Simulation summary

r²SCAN gives the (10-10) surface of Y2Ge in P-62m a work function of 3.0 eV.
r²SCAN predicts that 1T-HfSe2 in P-3m1 has a net magnetic moment μ of 0.0 μB per atom.
r²SCAN gives Li3RuO4 in P2/c a theoretical density of 4.35 g cm⁻³, an energy relative to the most stable decomposition products of -23 meV atom⁻¹ and a cohesive energy per atom of 4.61 eV atom⁻¹.
an optimally tuned hybrid (PBE-based) gives tetragonal CuZn2AlTe4 (copper zinc aluminum telluride) in I-42m, No. 121 a tuned percentage of short-range HF exchange of 34.1 % and a spatial spread of the Wannier orbital on which the hybrid functional is tuned of 3.34 Å².
r²SCAN predicts that Cu2Ga2SeS3 in C2 has a largest eigenvalue of κ_lat (r2SCAN, phonon BTE, T = 300 K) of 9.80 W m-1 K-1 and a lattice thermal conductivity enhancement on isotopic purification at room temperature (r2SCAN) of 0.76 %.
r2SCAN+U predicts that cubic Mn2GeO4 (manganese orthogermanate) in Fd-3m, No. 227 (temperature: 300) (remark: without scattering by spins) has a maximum directional κL at room temperature from the r2SCAN+U phonon Boltzmann transport equation of 11.80 W m-1 K-1, an average κL at room temperature without isotope scattering (r2SCAN+U, phonon BTE) of 11.86 W m-1 K-1, a lattice thermal conductivity along the a axis at room temperature from the Boltzmann transport equation with r2SCAN+U of 11.80 W m-1 K-1, a lattice thermal conductivity along the b axis at room temperature (BTE, r2SCAN+U) of 11.80 W m-1 K-1 and a r²SCAN+U Boltzmann transport lattice thermal conductivity κ_lat along [001] at room temperature of 11.80 W m-1 K-1.
r²SCAN gives hollandite-type KIr4O8 in I4/m, No. 87 an E_f of -1.0 eV atom⁻¹.
r²SCAN predicts that hexagonal Ta-Fe-Ga compound Ta2Fe3Ga in P6_3/mmc, No. 194 has an E_f of -0.2 eV atom⁻¹.
r²SCAN predicts that hexagonal Ra-Ga compound Ra3Ga in P6_3/m, No. 176 has a theoretical density of 6.18 g cm⁻³, an energy relative to the most stable decomposition products of 44 meV atom⁻¹, a cohesive energy per atom of 1.95 eV atom⁻¹ and a density of states at the Fermi level of 0.55 per eV per atom.
r²SCAN gives a tetragonal Th5Ge4S(310) slab in I4/m, No. 87 a work function of 3.4 eV.
r2SCAN+rVV10 gives BaFeF4 in Cmc21 a theoretical density of 5.04 g cm⁻³, an energy relative to the most stable decomposition products of 28 meV atom⁻¹ and a cohesive energy per atom of 5.10 eV atom⁻¹. Measurements on it find a density of 4.74 g/cm³.
r²SCAN predicts that orthorhombic strontium zirconate in Pnma, No. 62 has a computed Kane energy at the minimum direct band gap of 0.00 eV.
r²SCAN gives La6TbTe8 in Fm-3m a volume of 36 Å^3/atom.
r2SCAN, at 300 K with vibrations predicts that hexagonal TiNb3B8 (titanium niobium boride) in P6/mmm, No. 191 has a mean atomic volume at room temperature (r²SCAN, lattice vibrations included) of 9.15 Å^3/atom.
Boltzmann equation in r2SCAN+U predicts that orthorhombic Na3MoO4 (sodium molybdenum oxide) in Pmn2_1, No. 31 has a κC/(κP + κC) at room temperature (r2SCAN+U phonon BTE) of 13.00 % and a r2SCAN+U BTE mode-averaged phonon linewidth normalized by frequency at room temperature of 3.30 %.
r²SCAN gives Pb15TiO17 in I4mm an E_f of -1.4 eV atom⁻¹.
HSE gives PbAl4O7 in C2/c a computed smallest direct band-gap energy Eg,dir of 5.12 eV.
r2SCAN+rVV10 predicts that a triclinic Bi2AlSe2BrCl4(101) slab in P-1, No. 2 has a specific surface energy of 0.2 J m-2.
r2SCAN+rVV10 predicts that a (130) slab of orthorhombic BaAg4Te3 (barium silver telluride) in Cmcm, No. 63 has a specific surface energy of 0.2 J m-2.
r²SCAN predicts that hexagonal Cs-Na-Hg compound CsNa6Hg4 in P-6m2, No. 187 has an absolute reflectance anisotropy between polarizations at 350 nm of 25 points.
a fit to the RPA's screening (on r2SCAN's bands) predicts that orthorhombic CuBSeS in I2_12_12_1, No. 24 has an inverse range of the dielectric screening of 1.35 Å⁻¹.
r2SCAN+rVV10 predicts that SrC4H4O6·H2O in P21 has a net magnetic moment μ of 0.0 μB per atom.
r2SCAN+rVV10 gives rhombohedral HgZnTeS in R3m, No. 160 (remark: without scattering by electrons) a lattice thermal conductivity along the a axis at room temperature from the Boltzmann transport equation with r2SCAN of 2.25 W m-1 K-1, a κL along b at room temperature (r2SCAN, phonon BTE) of 2.25 W m-1 K-1, a κph ∥ c (300 K, BTE, r2SCAN) of 1.12 W m-1 K-1, a κL (avg., isotopically pure, 300 K, r2SCAN-BTE) of 1.89 W m-1 K-1 and a largest eigenvalue of κ_lat (r2SCAN, phonon BTE, T = 300 K) of 2.25 W m-1 K-1.
r2SCAN+rVV10 predicts that trigonal Th3Bi2As (thorium bismuth arsenide) in P-3m1, No. 164 has a net magnetic moment μ of 0.0 μB per atom.
HSE predicts that α-tellurium dioxide has a BTE-calculated κ_latt in the direction of easiest heat flow at room temperature (DFT-HSE06) of 3.27 W m-1 K-1.
r²SCAN predicts that hexagonal Y-Pt-Sn compound YPt2Sn in P6_3/mmc, No. 194 has a modulus of elasticity in shear of 55 GPa and a Young's modulus of 145 GPa.
GGA-PBEsol predicts that chalcopyrite BeSnP2 (temperature: 300) has a phonon thermal conductivity κph in the best heat-conducting direction at room temperature (Boltzmann transport, PBEsol functional) of 32.12 W m-1 K-1, a κl,avg (300 K, isotopically pure, BTE, PBEsol) of 35.63 W m-1 K-1, a four-phonon scattering fraction for heat-carrying phonons at room temperature (BTE, PBEsol) of 7.0 %, a MFP above which phonons contribute half of κL at room temperature from the Boltzmann transport equation with PBEsol of 434.3 nm, a lattice thermal conductivity along the a axis at room temperature from the Boltzmann transport equation with the PBEsol functional of 32.12 W m-1 K-1 and a BTE-calculated LTC parallel to the b axis at room temperature using the PBEsol functional of 32.12 W m-1 K-1.
r²SCAN predicts that Ca3Ni2Sn7 in Cmmm has a plasma frequency anisotropy ωp,mid/ωp,max along the principal axes of 0.98, a flat-surface absorptance averaged over the solar spectrum of 38 %, a visible light transmittance of a film 200 nm thick of 0.00 %, a localised surface plasmon Q factor (−ε1/ε2) for 555 nm light of 0.00, a R(555 nm) of 48 % and an absolute reflectance anisotropy between polarizations at 555 nm of 11 points.
r2SCAN+rVV10 gives tetragonal CuMg2GaSe4 (copper magnesium gallium selenide) in I-4, No. 82 a modulus of elasticity in shear of 22 GPa and a Young's modulus of 59 GPa.
r²SCAN gives an orthorhombic Ta-Nb-Al compound TaNb12Al3(111) slab in Pmmm, No. 47 a specific surface energy of 2.5 J m-2.
HSE06, of the electrons alone, at long wavelengths gives trigonal GaGeO3 in P-31m, No. 162 a n_max − n_min of 0.068 and a refractive index (RI) of 1.879.
HSEsol gives Cu2SnSeS2 in Cc a net magnetic moment μ of 0.0 μB per atom.